DFT results

SevenNet-l3i5 (machine-learned potential) run on rhombohedral BiSb3 (R-3m, #166) finished: formation energy per atom = 0.0 eV per atom